{"compound": "ordered Mg₀.₂₅Zn₀.₇₅Se", "space_group": "#215", "system": "substitutional Nb impurity at the Zn site (Nb_Zn), an ordered alloy", "method": "r²SCAN", "nearest-neighbour distance d_NN of Nb (neighbour: Se), charge 0 [Å]": 2.63, "off-center displacement of Nb (charge state 0) [Å]": 0.03}